Zn2V4O9 (P-1) by r2SCAN+U shifted to the HSE06 gap -> index of refraction at 589 nm along a principal axis tilted 17° from b 1.56, principal refractive index at 589 nm (axis inclined 28° to c) 2.11, refractive index for 589 nm light polarised at an angle of 28° to the a-axis 2.21
Tl2CdSiTe4 (I-42m) by r2SCAN+rVV10 shifted to the HSE06 gap -> refractive index at 589 nm (E ⊥ c) 3.83, refractive index for 589 nm light polarised parallel to the c-axis 4.14
dicesium uranyl tetrabromide (Cs$_2$UO$_2$Br$_4$) (P2$_1$/c) by r2SCAN shifted to the HSE06 gap with spin–orbit coupling -> refractive index for 589 nm light polarised at an angle of 17° to the a-axis 1.79, refractive index n$_b$ at 589 nm 1.85, principal refractive index at 589 nm (axis inclined 31° to c) 1.85
HoSCl (Pmmn) by r2SCAN+rVV10 shifted to the HSE06 gap -> index of refraction for a-polarized light (589 nm) 2.16, refractive index n$_b$ at 589 nm 2.28, refractive index for 589 nm light polarised parallel to the c-axis 2.06
Bi3BS6 (Cmc21) by r2SCAN shifted to the HSE06 gap -> index of refraction for a-polarized light (589 nm) 4.04, refractive index n$_b$ at 589 nm 3.94, refractive index for 589 nm light polarised parallel to the c-axis 4.12
Si(NH3)2F4·2NH3 (Cmce) by r2SCAN+rVV10 shifted to the HSE06 gap -> index of refraction for a-polarized light (589 nm) 1.42, refractive index n$_b$ at 589 nm 1.42, refractive index for 589 nm light polarised parallel to the c-axis 1.45
Nd(HSeO$_3$)(SeO$_3$)·2H$_2$O (P2$_1$2$_1$2$_1$) by r2SCAN+rVV10 shifted to the HSE06 gap -> index of refraction for a-polarized light (589 nm) 1.77, refractive index n$_b$ at 589 nm 1.75, refractive index for 589 nm light polarised parallel to the c-axis 1.72
Mg$_2$CrTa$_2$O$_8$ (P$\bar{1}$) by r2SCAN+U shifted to the HSE06 gap -> principal refractive index at 589 nm (axis inclined 28° to c) 2.03, refractive index for 589 nm light polarised at an angle of 17° to the a-axis 2.06, index of refraction at 589 nm along a principal axis tilted 46° from b 2.14
monoclinic Y$_2$MoO$_6$ by r2SCAN shifted to the HSE06 gap -> refractive index n$_b$ at 589 nm 2.13, principal refractive index at 589 nm (axis inclined 4° to c) 2.19, index of refraction at 589 nm approximately perpendicular to the bc-plane 2.24
orthorhombic NbIBrCl₂ (Immm) by r2SCAN+rVV10 shifted to the HSE06 gap -> index of refraction for a-polarized light (589 nm) 2.89, refractive index n$_b$ at 589 nm 2.57, refractive index for 589 nm light polarised parallel to the c-axis 2.53
tetragonal Cs₄US₄ (I-42m) by r2SCAN+rVV10 shifted to the HSE06 gap -> refractive index at 589 nm (E ⊥ c) 1.89, refractive index for 589 nm light polarised parallel to the c-axis 1.90
CeMgTeO$_6$ (P$\bar{3}$1c) by r2SCAN shifted to the HSE06 gap -> refractive index at 589 nm (E ⊥ c) 2.08, refractive index for 589 nm light polarised parallel to the c-axis 2.11
CeAcTaN$_4$ (Cmcm) by r2SCAN shifted to the HSE06 gap -> index of refraction for a-polarized light (589 nm) 3.53, refractive index n$_b$ at 589 nm 4.09, refractive index for 589 nm light polarised parallel to the c-axis 3.41
FrK$_2$I$_3$ (P$\bar{3}$m1) by r2SCAN+rVV10 shifted to the HSE06 gap -> refractive index at 589 nm (E ⊥ c) 1.77, refractive index for 589 nm light polarised parallel to the c-axis 1.78
CsTlSc$_2$Br$_8$ (R$\bar{3}$) by r2SCAN+rVV10 shifted to the HSE06 gap -> refractive index at 589 nm (E ⊥ c) 1.88, refractive index for 589 nm light polarised parallel to the c-axis 1.87
Rb$_4$As$_2$S$_5$ (Cm) by r2SCAN+rVV10 shifted to the HSE06 gap -> refractive index for 589 nm light polarised at an angle of 9° to the a-axis 1.94, refractive index (589 nm, nearly ⊥ ab plane) 2.12, refractive index n$_b$ at 589 nm 2.13
FeNpBr6 (P-31m) by r2SCAN+U+rVV10 shifted to the HSE06 gap -> refractive index at 589 nm (E ⊥ c) 2.00, refractive index for 589 nm light polarised parallel to the c-axis 2.20
LiTlNpCl$_5$ (C2/c) by r2SCAN+rVV10 shifted to the HSE06 gap -> principal refractive index at 589 nm (axis inclined 13° to c) 1.73, refractive index for 589 nm light polarised at an angle of 33° to the a-axis 1.79, refractive index n$_b$ at 589 nm 1.80
TlAg$_2$HgF$_8$ (F222) by r2SCAN shifted to the HSE06 gap -> index of refraction for a-polarized light (589 nm) 1.57, refractive index n$_b$ at 589 nm 1.52, refractive index for 589 nm light polarised parallel to the c-axis 1.11
silicon monoselenide (SiSe) (Imma) by r2SCAN+rVV10 shifted to the HSE06 gap -> index of refraction for a-polarized light (589 nm) 2.86, refractive index n$_b$ at 589 nm 2.24, refractive index for 589 nm light polarised parallel to the c-axis 2.66
Na$_3$LaNp$_2$Te$_6$ (C2/m) by r2SCAN+rVV10 shifted to the HSE06 gap -> refractive index (589 nm, nearly ⊥ ab plane) 2.70, refractive index for 589 nm light polarised at an angle of 3° to the a-axis 3.16, refractive index n$_b$ at 589 nm 3.48
Ba$_3$LaRu$_2$O$_9$ (P6$_3$/mmc) by r2SCAN shifted to the HSE06 gap -> refractive index at 589 nm (E ⊥ c) 2.11, refractive index for 589 nm light polarised parallel to the c-axis 2.73
(C$_{10}$H$_{10}$N$_2$I)(PF$_6$) (C2/m) by r2SCAN+rVV10 shifted to the HSE06 gap -> refractive index n$_b$ at 589 nm 1.48, principal refractive index at 589 nm (axis inclined 29° to c) 1.72, refractive index for 589 nm light polarised at an angle of 14° to the a-axis 1.92
Li$_5$ReO$_5$ (C2/m) by r2SCAN shifted to the HSE06 gap -> index of refraction for a-polarized light (589 nm) 1.72, refractive index along c* at a wavelength of 589 nm 2.02, refractive index n$_b$ at 589 nm 2.90